Calculated properties

r²SCAN run on Ni2Zn3Si (Fd-3m) finished: formation enthalpy = -0.33 eV per atom
r²SCAN+rVV10 run on SrMgIn₃ (I4̄m2, #119) finished: formation enthalpy = -0.44 eV per atom